Computed values

At the r2SCAN+U level, the (011) surface of Ba2FeO4 (space group P21/c) (ending in O over BaO2) shows a magnetic moment within the atomic spheres of the uppermost Fe atoms of 3.01 μB. According to hybrid DFT (HSE06), a sulfur vacancy (V_S) in YPS (space group Pnma) (Wyck. 4c, x/a = 0.49, y/b = 0.25, z/c = 0.69) (remark: further charges may be stable) has a charge-state transition level (2+/+) referenced to the VBM of 0.75 eV and a charge-state transition level (2+/+) under the CBM of 0.15 eV. At the r2SCAN with HSE06 band edges level, a lanthanum antisite on the tungsten site (La_W) in rubidium lanthanum tungstate (space group C2/m) (site multiplicity 4, Wyckoff letter h, frac. coords 0 0.34 0.5) shows a FWHM at room temperature of the luminescence from electron capture by a centre of charge -2 of 0.59 eV. At the DFT (r2SCAN) level, a (100)-oriented Ca2Au2InAl3 surface (space group Cm) (Ca-terminated, with In beneath and, on the other side, Ca-terminated, with Al beneath) shows an average surface formation energy of 0.88 J/m2 and an isotropic part of the mean tensile surface stress of 0.6 N/m.